First-principles data

| formula | symmetry | system | functional | result |
|---|---|---|---|---|
| rhombohedral Al3GaTi2 | #166 | - | r2SCAN+SOC | V/N 16 Å³/atom |
| monoclinic Al6TeSe5 | #12 | - | r2SCAN | computed band gap 0.0 eV |
| wurtzite ZnTe | P63mc | +3.38% shear strain between [1-100] and [11-20] | PET-OMat-S (machine-learned potential) | strain-induced change in total energy 2.020 meV/atom; σ_shear 0.672 GPa |
| hexagonal Zr6Si2Al | #189 | - | PBEsol | electrical resistivity at 300 K 107 μΩ-cm |